{"formula": "formation of dissolved [Cu(C4H4O4)(H2O)5] from [Cu(H2O)6]²⁺ and C4H4O4²⁻ in water with release of H2O", "case": "ligand, in any protonation state: succinate", "xc": "LC-ωPBE-D3(BJ)/SMD//B3LYP-D4 with no outer waters", "remark": "the same calculation in ωB97M-V/SMD missed its lab check; the method's mean absolute error on like measurements is 8.8 log units", "log10 of the stability constant at 25 °C": 15.1}
{"formula": "reaction [Ir(NH3)5(H2O)]³⁺ + NH3 ⇌ [Ir(NH3)6]³⁺ + H2O in aqueous solution", "xc": "DLPNO-CCSD(T)/CBS//B3LYP-D4 plus ωB97M-V/SMD solvation with no outer waters", "remark": "the same calculation in ωB97M-V/SMD missed its lab check; the method's mean absolute error on like measurements is 9.5 log units", "log10 of the stability constant at 25 °C": 12.0}
{"formula": "the aqueous equilibrium [TaF5(H2O)2] + F⁻ ⇌ [TaF6]⁻ + 2 H2O", "xc": "ωB97M-V/SMD//B3LYP-D4 with 12 explicit outer waters", "remark": "this method missed its lab check; the method's mean absolute error on like measurements is 1.8 log units", "log10 of the stability constant at 25 °C": 5.5, "ΔG°_rxn(25 °C) [kJ mol⁻¹]": -31.2}
{"formula": "[Ga(H2O)6]^3+ + H2PO4^- <=> [Ga(H2PO4)(H2O)5]^2+ + H2O (aqueous)", "case": "ligand, in any protonation state: phosphate", "xc": "ωB97M-V/SMD//B3LYP-D4 with 12 explicit outer waters plus a DLPNO-CCSD(T) correction found without them", "remark": "the same calculation in ωB97M-V/SMD missed its lab check; the method's mean absolute error on like measurements is 2.3 log units", "log10 of the stability constant at 25 °C": 3.7}
{"formula": "the aqueous equilibrium [Co(H2O)6]³⁺ + C2H8N2 ⇌ [Co(C2H8N2)(H2O)4]³⁺ + 2 H2O", "case": "ligand, in any protonation state: ethylenediamine", "xc": "PBE0-D3(BJ)/SMD//B3LYP-D4 with no outer waters", "remark": "the same calculation in ωB97M-V/SMD missed its lab check; the method's mean absolute error on like measurements is 8.8 log units", "log10 of the stability constant at 25 °C": 30.4}
{"formula": "aqueous equilibrium [HfF4(H2O)2] + F⁻ ⇌ [HfF5(H2O)2]⁻", "xc": "PBE0-D3(BJ)/SMD//B3LYP-D4 with 12 explicit outer waters", "remark": "the same calculation in ωB97M-V/SMD missed its lab check; the method's mean absolute error on like measurements is 2.2 log units", "log10 of the stability constant at 25 °C": 2.7}
{"formula": "the aqueous equilibrium [IrCl(H2O)5]²⁺ + Cl⁻ ⇌ [IrCl2(H2O)4]⁺ + H2O", "xc": "ωB97M-V/C-PCM//B3LYP-D4 with no outer waters", "remark": "the same calculation in ωB97M-V/SMD missed its lab check; a structure keeps a stray imaginary mode", "log10 of the stability constant at 25 °C": 13.0}
{"formula": "[Mg(H2O)6]²⁺ + C2H3O2⁻ = [Mg(C2H3O2)(H2O)5]⁺ + H2O (aqueous)", "case": "ligand, in any protonation state: acetate", "xc": "PBE0-D3(BJ)/SMD//B3LYP-D4 with 12 explicit outer waters", "remark": "the same calculation in ωB97M-V/SMD missed its lab check; the method's mean absolute error on like measurements is 2.2 log units", "log10 of the stability constant at 25 °C": 2.3}
{"formula": "displacement of 2 H2O from [Cd(H2O)7]²⁺(aq) by NO3⁻(aq) to form [Cd(NO3)(H2O)5]⁺(aq)", "case": "ligand, in any protonation state: nitrate", "xc": "r²SCAN-D4/SMD//B3LYP-D4 with no outer waters", "remark": "the same calculation in ωB97M-V/SMD missed its lab check; the method's mean absolute error on like measurements is 8.8 log units", "log10 of the stability constant at 25 °C": 3.5}
{"formula": "the aqueous equilibrium [Ru(H2O)6]³⁺ + C2H4N4 ⇌ [Ru(C2H4N4)(H2O)5]³⁺ + H2O", "case": "ligand, in any protonation state: 3-amino-1,2,4-triazole", "xc": "r²SCAN-D4/SMD//B3LYP-D4 with no outer waters", "remark": "the same calculation in ωB97M-V/SMD missed its lab check; the method's mean absolute error on like measurements is 8.8 log units", "log10 of the stability constant at 25 °C": 13.5}
{"formula": "the aqueous equilibrium [Fe(H2O)6]³⁺ + C2H2N3⁻ ⇌ [Fe(C2H3N3)(OH)(H2O)4]²⁺ + H2O", "case": "ligand, in any protonation state: 1,2,4-triazole", "xc": "ωB97M-V/C-PCM//B3LYP-D4 with no outer waters", "remark": "the same calculation in ωB97M-V/SMD missed its lab check", "log10 of the stability constant at 25 °C": 32.3}
{"formula": "aqueous equilibrium [Sc(H2O)7]³⁺ + Cl⁻ ⇌ [ScCl(H2O)7]²⁺", "xc": "r²SCAN-D4/SMD//B3LYP-D4 with 12 explicit outer waters", "remark": "the same calculation in ωB97M-V/SMD missed its lab check; the method's mean absolute error on like measurements is 1.9 log units", "log10 of the stability constant at 25 °C": -4.8}
{"formula": "reaction [Pb(H2O)6]²⁺ + HPO4²⁻ ⇌ [Pb(HPO4)(H2O)3] + 3 H2O in aqueous solution", "case": "ligand, in any protonation state: phosphate", "xc": "LC-ωPBE-D3(BJ)/SMD//B3LYP-D4 with no outer waters", "remark": "the same calculation in ωB97M-V/SMD missed its lab check; the method's mean absolute error on like measurements is 8.8 log units", "log10 of the stability constant at 25 °C": 16.5}
{"formula": "the aqueous equilibrium [Ru(H2O)6]³⁺ + C3H6NO2⁻ ⇌ [Ru(C3H6NO2)(H2O)4]²⁺ + 2 H2O", "case": "ligand, in any protonation state: β-alaninate", "xc": "PBE0-D3(BJ)/SMD//B3LYP-D4 with 12 explicit outer waters", "remark": "the same calculation in ωB97M-V/SMD missed its lab check; the method's mean absolute error on like measurements is 2.2 log units", "log10 of the stability constant at 25 °C": 17.0}
{"formula": "aqueous complexation of [In(H2O)6]³⁺ with the dianion C4H5NO4²⁻ yielding [In(C4H5NO4)(H2O)4]⁺ plus 2 H2O", "case": "ligand, in any protonation state: iminodiacetate", "xc": "LC-ωPBE-D3(BJ)/SMD//B3LYP-D4 with no outer waters", "remark": "the same calculation in ωB97M-V/SMD missed its lab check; the method's mean absolute error on like measurements is 8.8 log units", "log10 of the stability constant at 25 °C": 28.8}
{"formula": "the aqueous equilibrium [Pb(NH2OH)(H2O)5]²⁺ + NH2OH ⇌ [Pb(NH2OH)2(H2O)4]²⁺ + H2O", "case": "ligand, in any protonation state: hydroxylamine", "xc": "PBE0-D3(BJ)/SMD//B3LYP-D4 with 12 explicit outer waters", "remark": "the same calculation in ωB97M-V/SMD missed its lab check; the method's mean absolute error on like measurements is 2.2 log units", "log10 of the stability constant at 25 °C": 1.5}
{"formula": "the aqueous equilibrium [In(NH2OH)(H2O)5]³⁺ + NH2OH ⇌ [In(NH2OH)2(H2O)4]³⁺ + H2O", "case": "ligand, in any protonation state: hydroxylamine", "xc": "r²SCAN-D4/SMD//B3LYP-D4 with no outer waters", "remark": "the same calculation in ωB97M-V/SMD missed its lab check; the method's mean absolute error on like measurements is 8.8 log units", "log10 of the stability constant at 25 °C": 4.9}
{"formula": "complexation equilibrium [HfCl5(H2O)]⁻(aq) + Cl⁻(aq) ⇌ [HfCl6]²⁻(aq) + H2O", "xc": "ωB97M-V/SMD//B3LYP-D4 with 12 explicit outer waters plus a DLPNO-CCSD(T) correction found without them", "remark": "the same calculation in ωB97M-V/SMD missed its lab check; the method's mean absolute error on like measurements is 2.3 log units", "log10 of the stability constant at 25 °C": -5.8}
{"formula": "aqueous equilibrium [Ni(SO4)(H2O)5] + SO4²⁻ ⇌ [Ni(SO4)2(H2O)4]²⁻ + H2O", "case": "ligand, in any protonation state: sulfate", "xc": "r²SCAN-D4/SMD//B3LYP-D4 with 12 explicit outer waters", "remark": "the same calculation in ωB97M-V/SMD missed its lab check; the method's mean absolute error on like measurements is 1.9 log units; a structure keeps a stray imaginary mode", "log10 of the stability constant at 25 °C": 1.7}
{"formula": "[Ru(NH2OH)(H2O)5]^2+ + NH2OH <=> [Ru(NH2OH)2(H2O)4]^2+ + H2O (aqueous)", "case": "ligand, in any protonation state: hydroxylamine", "xc": "r²SCAN-D4/SMD//B3LYP-D4 with no outer waters", "remark": "the same calculation in ωB97M-V/SMD missed its lab check; the method's mean absolute error on like measurements is 8.8 log units", "log10 of the stability constant at 25 °C": 10.5}
{"formula": "displacement of 2 H2O from [Zn(H2O)6]²⁺(aq) by CH3S⁻(aq) to form [Zn(CH3S)(H2O)4]⁺(aq)", "case": "ligand, in any protonation state: methanethiolate", "xc": "ωB97M-V/SMD//B3LYP-D4 with 12 explicit outer waters", "remark": "this method missed its lab check; the method's mean absolute error on like measurements is 1.8 log units; a structure keeps a stray imaginary mode", "log10 of the stability constant at 25 °C": 6.9, "ΔG°_rxn(25 °C) [kJ mol⁻¹]": -39.3}
{"formula": "aqueous equilibrium [Ce(H2O)8]³⁺ + C3H2O4²⁻ ⇌ [Ce(C3H2O4)(H2O)8]⁺", "case": "ligand, in any protonation state: malonate", "xc": "r²SCAN-D4/SMD//B3LYP-D4 with 12 explicit outer waters", "remark": "the same calculation in ωB97M-V/SMD missed its lab check; the method's mean absolute error on like measurements is 1.9 log units; Ce's f orbital was held fixed, which can move it by several kJ/mol", "log10 of the stability constant at 25 °C": 4.7}
{"formula": "formation of [Cu(NH3)2]⁺ from [Cu(NH3)(H2O)2]⁺ and NH3 in water with loss of 2 H2O", "xc": "r²SCAN-D4/SMD//B3LYP-D4 with no outer waters", "remark": "the same calculation in ωB97M-V/SMD missed its lab check; the method's mean absolute error on like measurements is 8.8 log units", "log10 of the stability constant at 25 °C": 8.7}
{"formula": "reaction [Co(H2O)6]²⁺ + C6H4O2²⁻ ⇌ [Co(C6H4O2)(H2O)4] + 2 H2O in aqueous solution", "case": "ligand, in any protonation state: catecholate", "xc": "r²SCAN-D4/SMD//B3LYP-D4 with no outer waters", "remark": "the same calculation in ωB97M-V/SMD missed its lab check; the method's mean absolute error on like measurements is 8.8 log units", "log10 of the stability constant at 25 °C": 24.7}
{"formula": "complex formation step Ba(H2O)9²⁺ + F⁻ ⇄ BaF(H2O)7⁺ + 2 H2O in aqueous medium", "xc": "ωB97M-V/C-PCM//B3LYP-D4 with no outer waters", "remark": "the same calculation in ωB97M-V/SMD missed its lab check", "log10 of the stability constant at 25 °C": 10.9}
{"formula": "aqueous equilibrium [Ni(H2O)6]²⁺ + P2O7⁴⁻ ⇌ [Ni(P2O7)(H2O)4]²⁻ + 2 H2O", "case": "ligand, in any protonation state: pyrophosphate", "xc": "r²SCAN-D4/SMD//B3LYP-D4 with no outer waters", "remark": "the same calculation in ωB97M-V/SMD missed its lab check; the method's mean absolute error on like measurements is 8.8 log units", "log10 of the stability constant at 25 °C": 30.6}
{"formula": "complexation equilibrium [AuBr(H2O)3]²⁺ + Br⁻ ⇌ [AuBr2(H2O)2]⁺ + H2O in water", "xc": "LC-ωPBE-D3(BJ)/SMD//B3LYP-D4 with no outer waters", "remark": "the same calculation in ωB97M-V/SMD missed its lab check; the method's mean absolute error on like measurements is 8.8 log units", "log10 of the stability constant at 25 °C": 26.2}
{"formula": "[Co(HO2)(H2O)5]²⁺ + HO2⁻ = [Co(H2O2)(O2)(H2O)4]⁺ + H2O (aqueous)", "case": "ligand, in any protonation state: peroxide", "xc": "PBE0-D3(BJ)/SMD//B3LYP-D4 with no outer waters", "remark": "the same calculation in ωB97M-V/SMD missed its lab check; the method's mean absolute error on like measurements is 8.8 log units; a ligand is largely a radical, so the oxidation state is only formal", "log10 of the stability constant at 25 °C": 20.5}
{"formula": "[Fe(H2O)6]^3+ + H2PO2^- <=> [Fe(H2PO2)(H2O)5]^2+ + H2O (aqueous)", "case": "ligand, in any protonation state: hypophosphite", "xc": "r²SCAN-D4/SMD//B3LYP-D4 with no outer waters", "remark": "the same calculation in ωB97M-V/SMD missed its lab check; the method's mean absolute error on like measurements is 8.8 log units", "log10 of the stability constant at 25 °C": 15.1}
{"formula": "[Co(H2O)6]3+ + C2H4NO2- = [Co(C2H4NO2)(H2O)4]2+ + 2 H2O (aqueous)", "case": "ligand, in any protonation state: glycinate", "xc": "ωB97M-V/C-PCM//B3LYP-D4 with no outer waters", "remark": "the same calculation in ωB97M-V/SMD missed its lab check", "log10 of the stability constant at 25 °C": 41.6}
{"formula": "[IrCl5(H2O)]2- + Cl- = [IrCl6]3- + H2O (aqueous)", "xc": "ωB97M-V/SMD//B3LYP-D4 with 12 explicit outer waters", "remark": "this method missed its lab check; the method's mean absolute error on like measurements is 1.8 log units", "log10 of the stability constant at 25 °C": -6.7, "ΔG°_rxn(25 °C) [kJ mol⁻¹]": 38.4}
{"formula": "reaction [In(H2O)6]³⁺ + CH4N2O ⇌ [In(CH4N2O)(H2O)5]³⁺ + H2O in aqueous solution", "case": "ligand, in any protonation state: urea", "xc": "r²SCAN-D4/SMD//B3LYP-D4 with no outer waters", "remark": "the same calculation in ωB97M-V/SMD missed its lab check; the method's mean absolute error on like measurements is 8.8 log units", "log10 of the stability constant at 25 °C": 2.0}